DFT results

| compound | space group | case | functional | remark | result |
|---|---|---|---|---|---|
| Os<sub>2</sub>Al<sub>3</sub> | I4/mmm | isolated [100] nanowire with a diameter of 0.63 nm, made, 7 atoms per unit cell, composition Al<sub>4</sub>Os<sub>3</sub> | RPBE on rescaled r2SCAN geometries | functionals differ widely on its moments | density of states at the Fermi level 0.933 states/(eV atom) |
| Pt | Fm-3m | unsupported 1.13-nm-thick nanosheet with (111) faces, made, 5 layers of atoms, upper face decorated with ordered chlorine adatoms at an areal density of 7.5 nm⁻² | DFT (PBEsol) | - | N(E<sub>F</sub>) per atom of the conductor 2.21 states/(eV atom) |
| PdSi | Pnma | free-standing 0.57 nm diameter [010] nanowire, 6 atoms per repeat, as Pd3Si3 | RPBE on rescaled r2SCAN geometries | - | Fermi-level density of states D(E<sub>F</sub>) after broadening (E<sub>F</sub> lying in the energy gap) 0.283 states/(eV atom) |
| Cu | Fm-3m | randomly distributed Ti_Cu substitutional defects, 2.9 for every 100 atomic sites of the perfect crystal | LDA on PBEsol geometries | - | density of states at the Fermi level 0.37 states/(eV atom) |
| amorphous Ru<sub>50</sub>Zr<sub>50</sub> (a-Ru<sub>50</sub>Zr<sub>50</sub>) | - | rapidly cooled from the liquid state | r2SCAN on PBEsol geometries | a learned potential made the glass | density of states at the Fermi level 0.74 states/(eV atom) |
| CoSi | P2<sub>1</sub>3 | unsupported 1.1-nm-thick nanosheet with (100) faces, made, film of 20 atomic layers, two mixed Co/Si surfaces cut 0.87 Å above the underlying Co/Si layer, top surface covered with an ordered chlorine adlayer of 5.2 atoms nm⁻² | PBEsol + non-self-consistent spin-orbit coupling on rescaled r2SCAN geometries | functionals differ widely on its moments | N(E<sub>F</sub>) per atom of the conductor 0.572 states/(eV atom) |
| RuSi | Pm-3m | free-standing 0.96 nm diameter [110] nanowire, 24 atoms per repeat, as Ru12Si12 | PBEsol + non-self-consistent spin-orbit coupling on rescaled r2SCAN geometries | - | density of states at the Fermi level 0.369 states/(eV atom) |
| Ni<sub>3</sub>Si | Pm-3m | antisite mixing between the sublattices, long-range order parameter S = 0.74 (S = 1 fully ordered, S = 0 fully random), ferromagnetic starting moments | LDA on PBEsol geometries | - | density of states at the Fermi level 0.64 states/(eV atom); ΔE per atom with respect to the ideal crystal 0.098 eV atom⁻¹ |
| Ni2Si | Pnma | free-standing 0.64 nm diameter [100] nanowire, 15 atoms per repeat, as Ni10Si5 | RPBE on rescaled r2SCAN geometries | partly reconstructed from the ideal cut; functionals differ widely on its moments | density of states at the Fermi level 0.819 states/(eV atom) |
| Al<sub>3</sub>Sc | Pm-3m | randomly distributed Nb_Sc substitutional defects, concentration 12% on the scandium sublattice, 2.9 per 100 sites overall | DFT (PBEsol) | - | density of states at the Fermi level 0.33 states/(eV atom) |
| RhSi | Pnma | isolated [100] nanowire with a diameter of 0.94 nm, made, 28 atoms per unit cell, composition Rh<sub>14</sub>Si<sub>14</sub> | PBEsol on rescaled r2SCAN geometries | partly reconstructed from the ideal cut | density of states at the Fermi level 0.429 states/(eV atom) |
| Nb3Al | Pm-3n | free-standing 0.2 nm thick (100) film, 1 atomic layer, both faces Al/Nb-terminated | r2SCAN meta-GGA | magnetic here, unlike the bulk, perhaps spuriously; functionals differ widely on its moments; another spin state competes | density of states at the Fermi level 0.645 states/(eV atom) |
| Ru<sub>2</sub>Al<sub>3</sub> | I4/mmm | unsupported 2.86-nm-thick nanosheet with (001) faces, made, atomic layers: 20, termination: Al on Ru (both surfaces), as-cut outer layer spacing: 1.26 Å | RPBE on rescaled r2SCAN geometries | - | density of states at the Fermi level 0.240 states/(eV atom) |
| MoP | P-6m2 | unsupported 3.02-nm-thick nanosheet with (0001) faces, made, 19 atomic planes, Mo termination on each side, ordered O adsorption on the top surface at 5.5 atoms nm⁻² | PBEsol + non-self-consistent spin-orbit coupling on rescaled r2SCAN geometries | - | N(E<sub>F</sub>) per atom of the conductor 0.489 states/(eV atom) |
| CaSi | Cmcm | randomly placed Si atoms on Ca sites, 6.2 per 100 lattice sites, or 12% of the Ca sites | r2SCAN on PBEsol geometries | many defects may have changed form on relaxing | density of states at the Fermi level 0.30 states/(eV atom) |
| NiAl | Pm-3m | randomly distributed Si_Al substitutional defects, concentration 24% on the aluminum sublattice, 11.8 per 100 sites overall | LDA on PBEsol geometries | - | density of states at the Fermi level 0.33 states/(eV atom) |
| Ta | Im-3m | randomly distributed I_Ta substitutional defects, 3.0 for every 100 atomic sites of the perfect crystal | LDA on PBEsol geometries | - | density of states at the Fermi level 1.2 states/(eV atom) |
| Ir | Fm-3m | randomly distributed Ag_Ir substitutional defects, 5.8 for every 100 atomic sites of the perfect crystal | LDA on PBEsol geometries | - | density of states at the Fermi level 0.92 states/(eV atom) |
| PtAl | P213 | free-standing 0.73 nm thick (100) film, 6 atomic layers, both faces Al/Pt-terminated and cut 0.92 Å above the next Al/Pt layer, with 4.2 N atoms/nm² adsorbed in an ordered layer on the top face | PBEsol + non-self-consistent spin-orbit coupling on rescaled r2SCAN geometries | - | N(E<sub>F</sub>) per atom of the conductor 0.347 states/(eV atom) |
| HfSi<sub>2</sub> | Cmcm | unsupported 1.09-nm-thick nanosheet with (001) faces, made, thickness of 6 atomic planes | PBEsol on rescaled r2SCAN geometries | - | density of states at the Fermi level 0.227 states/(eV atom) |
| TaSi<sub>2</sub> | P6<sub>2</sub>22 | isolated [10-10] nanowire with a diameter of 0.97 nm, made, 42 atoms per unit cell, composition Ta<sub>14</sub>Si<sub>28</sub> | r2SCAN meta-GGA | partly reconstructed from the ideal cut | density of states at the Fermi level 0.477 states/(eV atom) |
| OsSi | Pm-3m | unsupported 1.91-nm-thick nanosheet with (100) faces, made, 13 atomic planes thick, silicon outermost on each side | r2SCAN meta-GGA | magnetic here, unlike the bulk, perhaps spuriously; functionals differ widely on its moments; another spin state competes | density of states at the Fermi level 0.297 states/(eV atom) |
| Mo<sub>3</sub>Si | Pm-3n | randomly distributed C_Mo substitutional defects, concentration 8% on the molybdenum sublattice, 6.2 per 100 sites overall | r2SCAN on PBEsol geometries | many defects may have changed form on relaxing | density of states at the Fermi level 0.49 states/(eV atom) |
| ScAl | Pm-3m | unsupported 3.1-nm-thick nanosheet with (110) faces, made, thickness of 13 atomic planes | RPBE on rescaled r2SCAN geometries | - | density of states at the Fermi level 0.482 states/(eV atom) |
| PtAl<sub>2</sub> | Fm-3m | randomly distributed Pt vacancies, concentration 17% on the platinum sublattice, 5.8 per 100 sites overall | LDA on PBEsol geometries | - | density of states at the Fermi level 0.40 states/(eV atom) |
| TaN | Fm-3m | unsupported 2.92-nm-thick nanosheet with (111) faces, made, 23 atomic planes thick, tantalum outermost on each side | PBEsol + non-self-consistent spin-orbit coupling on rescaled r2SCAN geometries | - | density of states at the Fermi level 0.381 states/(eV atom) |
| TiAl | P4/mmm | free-standing 0.56 nm diameter [100] nanowire, indices of the four-atom cell, 6 atoms per repeat, as Al3Ti3 | PBEsol on rescaled r2SCAN geometries | functionals differ widely on its moments | density of states at the Fermi level 0.836 states/(eV atom) |
| Al<sub>3</sub>Ir | P6<sub>3</sub>/mmc | isolated [0001] nanowire with a diameter of 0.98 nm, made, 38 atoms per unit cell, composition Al<sub>28</sub>Ir<sub>10</sub> | RPBE on rescaled r2SCAN geometries | partly reconstructed from the ideal cut; run without spin, though it may be magnetic | density of states at the Fermi level 0.574 states/(eV atom) |
| TaAs | I4<sub>1</sub>md | unsupported 4.1-nm-thick nanosheet with (001) faces, made, 28 atomic layers thick, inequivalent surfaces, Ta termination on top | r2SCAN meta-GGA | the relaxation wasn't fully converged; magnetic here, unlike the bulk, perhaps spuriously; its moments are unsure | density of states at the Fermi level 0.184 states/(eV atom) |
| TiN | Fm-3m | unsupported 1.06-nm-thick nanosheet with (100) faces, made, 5 layers of atoms, upper face decorated with ordered hydrogen adatoms at an areal density of 5.6 nm⁻² | PBEsol on rescaled r2SCAN geometries | - | N(E<sub>F</sub>) per atom of the conductor 0.402 states/(eV atom) |
| amorphous Ru<sub>48</sub>Ta<sub>12</sub>N<sub>40</sub> (a-Ru<sub>48</sub>Ta<sub>12</sub>N<sub>40</sub>) | - | rapidly cooled from the liquid state | r2SCAN on PBEsol geometries | some light atoms bonded to each other; a learned potential made the glass | density of states at the Fermi level 0.56 states/(eV atom) |
| NiSi | Pnma | free-standing 1.11 nm thick (001) film, 16 atomic layers, both faces Si-terminated and cut 0.59 Å above the next Ni layer, with 5.9 F atoms/nm² adsorbed in an ordered layer on the top face | PBEsol on rescaled r2SCAN geometries | - | N(E<sub>F</sub>) per atom of the conductor 0.413 states/(eV atom) |